Simulation summary

crystal & symmetry & case & theory & result \\
\hline
CaAl & Cmcm & on the lattice of SrAl & r²SCAN & near-Fermi-level density of states (DOS, window half-width ≈ 0.2 eV) 0.606 states/eV per atom; Fermi-surface average of v$_{F}$ 4.831 10⁵ m/s \\
Nb$_{2}$W$_{2}$CN$_{3}$ & No. 156 & - & LDA (VWN) & near-Fermi-level density of states (DOS, window half-width ≈ 0.2 eV) 0.261 states/eV per atom \\
Ti2Ag & I4/mmm & - & r²SCAN & near-Fermi-level density of states (DOS, window half-width ≈ 0.2 eV) 0.591 states/eV per atom; Fermi-surface average of v$_{F}$ 3.685 10⁵ m/s \\
Ta$_{2}$MoSe$_{4}$Te$_{2}$ & No. 156 & uniaxial [11-20] strain of -2.4% & MS1 & near-Fermi-level density of states (DOS, window half-width ≈ 0.2 eV) 0.643 states/eV per atom \\
alpha-ditungsten carbide & No. 164 & - & PBEsol & near-Fermi-level density of states (DOS, window half-width ≈ 0.2 eV) 0.470 states/eV per atom; Fermi-surface average of v$_{F}$ 6.881 10⁵ m/s; ħω_p (directional average) 7.143 eV; Drude ħω_p (ab-plane component) 6.553 eV; c-axis Drude plasma frequency 8.197 eV; directionally averaged resistivity–mean free path product 7.245 10⁻¹⁶ Ω m² \\
Ti$_{2}$N$_{2}$Se & No. 164 & at the lattice parameters of Hf$_{2}$N$_{2}$Se & LAK & near-Fermi-level density of states (DOS, window half-width ≈ 0.2 eV) 0.185 states/eV per atom \\
Al$_{5}$N$_{2}$P$_{2}$As & No. 160 & -3% axial strain along [1-100] at fixed cross-section & r2SCAN+rVV10 & near-Fermi-level density of states (DOS, window half-width ≈ 0.2 eV) 0.047 states/eV per atom; ΔE vs. the undeformed cell 8.453 meV/atom; stress along the uniaxial loading direction (positive for tension) -5.564 GPa \\
Y$_{3}$PdAg$_{2}$ & No. 123 & at p = 0.5 GPa & r²SCAN & near-Fermi-level density of states (DOS, window half-width ≈ 0.2 eV) 0.670 states/eV per atom \\